{"formula": "amorphous gallium zinc oxide with an atomic Ga:Zn ratio of 5:1", "case": "Ga atom (bonded to 4 O at 1.82 to 1.89 Å), defect-free, melt-quenched sample 6", "xc": "HSE06 on r2SCAN geometries", "remark": "such values missed their lab check; a learned potential made the glass; the sign means little, as η is near 1", "quadrupole coupling C_Q of ⁷¹Ga [MHz]": -14.6}
{"formula": "amorphous gallium zinc oxide with an atomic Ga:Zn ratio of 2:1", "case": "Ga atom (bonded to 4 O at 1.82 to 1.90 Å), defect-free, melt-quenched sample 3", "xc": "DFT-r2SCAN", "remark": "such values missed their lab check; a learned potential made the glass", "quadrupole coupling C_Q of ⁷¹Ga [MHz]": -16.6, "field-gradient asymmetry η": 0.81}